With HISS + transition-state theory with r²SCAN prefactors, we obtain for oxygen vacancy in amorphous In–Ga–O (In:Ga = 1:2) (remark: a learned potential made the glass; not checked against measurements) a standard deviation over samples of the activation energy of the defect's diffusivity (charge +2, 100 to 400 °C) of 0.37 eV. Calculations on H at an interstitial site in a-InGaZnO4 with DD-PBE0 + transition-state theory with r²SCAN prefactors (remark: a learned potential made the glass; the activation energy is too high, to judge by measurements) yield a standard deviation over samples of the activation energy of the defect's diffusivity (charge +1, 100 to 400 °C) of 0.19 eV. Calculations on interstitial H in amorphous In-Al-Zn oxide (In:Al:Zn = 3:1:2) with r²SCAN + transition-state theory (remark: a learned potential made the glass; the activation energy is too high, to judge by measurements on In-Ga-Zn oxides) yield a standard deviation over samples of the activation energy of the defect's diffusivity (charge +1, 100 to 400 °C) of 0.11 eV. Calculations on interstitial H in amorphous In-Ga-Sn oxide (In:Ga:Sn = 4:1:1) with r²SCAN + transition-state theory (remark: a learned potential made the glass; the activation energy is too high, to judge by measurements on In-Ga-Zn oxides) yield a standard deviation over samples of the activation energy of the defect's diffusivity (charge +1, 100 to 400 °C) of 0.11 eV. Calculations on H_i defect in amorphous In-Ga-Zn oxide, cation ratio In:Ga:Zn = 3:1:2 with HSE06 (relaxed in HSE06) + transition-state theory with r²SCAN prefactors (remark: a learned potential made the glass; the activation energy is too high, to judge by measurements) yield a standard deviation over samples of the activation energy of the defect's diffusivity (charge +1, 100 to 400 °C) of 0.16 eV.